With transition-state theory on r2SCAN+rVV10, we obtain for the reaction OH* + N2H4 → NHNH2* + H2O (surface group's replacement) on non-crystalline InGaZnO4 bearing 6.9 surface OH groups per nm² (1.16 nm² cell) (remark: not checked against measurements; a higher saddle may lie on the way; one patch of a glass that a learned potential made; the barrier may be largely the molecule's release from another site; the products lie above the transition state) a log_10 r for barrier crossing from the gas phase (r in s⁻¹ per unoccupied site, p = 1 Torr, T = 300 °C) of 4.2, a log_10 r for barrier crossing from the gas phase (r in s⁻¹ per unoccupied site, p = 1 Torr, T = 400 °C) of 3.7, a lg(k/s⁻¹) for passage over the barrier from the adsorbed state at 100 °C of 0.2, a lg(k/s⁻¹) for passage over the barrier from the adsorbed state at 200 °C of 2.8, a lg(k/s⁻¹) for passage over the barrier from the adsorbed state at 300 °C of 4.5 and a lg(k/s⁻¹) for passage over the barrier from the adsorbed state at 400 °C of 5.7.
With LDA on r2SCAN+rVV10 geometries, we obtain for a free-standing (001) film of 6 cation layers cut from polar orthorhombic (Pca21) HfO2 (polar axis c, with 1 × (Cl⁻ added on the positive face and H⁺ added on the negative face) per 26 Å² cell) (remark: not checked against measurements; rough, as the bare film leaves this phase) a reaction energy relative to the bare film per pair of charges added to the surfaces, with uptake of HCl (negative if favorable) of -1.690 eV.
Calculations on SiBr3Cl adsorbed on Si-terminated ZrSi2(021) (axes c < a < b) with rev-vdW-DF2 (remark: this method missed its lab check) yield a surface binding energy of the adsorbate, E_b (negative if bound) of -0.48 eV and a formation energy relative to HCl(g), SiH4(g), HBr(g) and H2(g) of -3.51 eV.
With HSE06 ΔSCF on r2SCAN+rVV10 geometries, we obtain for a surface N atom (bonded to 2 H and Si, and to Ti of the adsorbate; donating an H bond to N; 0.1 Å above the adsorbate-free surface's top heavy atom) beside intact adsorbed Ti(OiPr)4 on β-Si3N4(0001) with 6.0 NH2 and 6.0 NH per nm² (coverage 0.67 per nm²) (remark: its lab check passed, but had no case like this) a BE(N 1s) relative to E_vac of the surface prior to adsorption (single-line experimental calibration) of 402.31 eV and a N 1s BE shift from the substrate signal of 1.88 eV.
Calculations on Ge on Si's site in diamond cubic Si (Fd-3m) (charge 0) with r²SCAN (remark: such values missed their lab check; one k-point can split like atoms by about 0.3 eV; the frozen core may make Si's shifts 10 to 20% too large) yield a Si 2p binding-energy shift from the defect-free crystal in the initial-state approximation (average of 4 atoms 2.4 Å from the defect center) of 0.05 eV and a Si 2p binding-energy shift from the defect-free crystal in the initial-state approximation (average of 11 atoms 3.9 Å from the defect center) of -0.01 eV.
With HSE06 on r2SCAN geometries, we obtain for an In atom (bonded to 5 O; 2.00 Å from the defect) at an O vacancy (charge +2; the missing O was bonded to 1 In and 3 Zn; nearest metals In at 2.0 Å, Zn at 2.4 Å, Zn at 2.4 Å, Zn at 2.5 Å and Zn at 3.1 Å) in amorphous In-Ga-Zn oxide (In:Ga:Zn = 1:1:4) (remark: such values missed their lab check, which had only other elements; a learned potential made the glass) a quadrupole coupling constant C_Q of ¹¹⁵In of 111 MHz.
Calculations on the reaction HCl* + O* → OH* + Cl* on Ru/Si-terminated CsCl-type RuSi(110) with r2SCAN+rVV10//rev-vdW-DF2 (remark: not checked against measurements) yield a reaction energy for separately adsorbed reactants and products of -0.57 eV.
With r2SCAN-D4//ωB97M-V, we obtain for the gas-phase reaction AlCl3 + H2S → AlCl2(SH) + HCl (remark: not checked against measurements; the saddle lies below the separated products; the barrier from the reactants' complex may be much higher) a ΔH^‡ at 298 K for one step, referenced to isolated reactants of -5.5 kJ mol⁻¹.
Calculations on an isolated pair of neutral Ne and Zr atoms (lowest electronic state found, relative to the separate atoms) with scalar-relativistic PBE0 (remark: not checked against measurements) yield a two-body interaction energy at 1.8 Å separation of 2.419 eV, a two-body interaction energy at 2 Å separation of 1.128 eV, a two-body interaction energy at 2.2 Å separation of 0.500 eV, a two-body interaction energy at 2.4 Å separation of 0.241 eV, a two-body interaction energy at 2.6 Å separation of 0.128 eV and a two-body interaction energy at 2.8 Å separation of 0.072 eV.
Calculations on one In atom on free-standing monolayer h-BN with a single N vacancy (where it lands from below) with r2SCAN+rVV10 yield a Bader effective charge of In, positive for electron loss of 0.37 e, a Hirshfeld atomic spin moment, In of 0.00 Bohr magnetons, a total magnetic moment of 0 Bohr magnetons and a minimum In–B separation of 2.50 angstrom.
With HSE06, we obtain for B2 RhAl (No. 221) (remark: not checked against measurements) a combined area of the spin-up and spin-down Fermi surfaces of 16.5 Å⁻², a ⟨v_F⟩ of 9.99 ×10⁵ m/s and an electronic density of states at the Fermi energy, N(E_F) of 0.167 states/(eV atom).
With RPBE//r2SCAN+rVV10, we obtain for the reaction BH2* + H* → BH* + H2(g) (elimination from an adsorbed fragment; the group's H leaves with the other site's H) at the two atoms of one dimer (Ge-BH2 and Ge-H) on otherwise H-covered Si(001) with a (2×1) reconstruction (2.36 nm² cell) (remark: not checked against measurements; other bonds change too; the surface rearranged as it relaxed) an energy barrier measured from the start of the path of 1.47 eV and a reverse activation barrier measured from the adsorbed final state of 0.25 eV.